DFT results

* Ag1 Hf1 Pd2 (#139), on the lattice of HfPd2Cu: r²SCAN (remark: without LO-TO splitting) highest Γ-point phonon frequency 211 1/cm